PBEsol gives SrRuFeO6 in P-31c, no. 163 ((0001) plane strained biaxially by -3%) (remark: doubtful: two programs disagree under PBEsol) a strain-induced change in total energy of 19.00 meV atom⁻¹.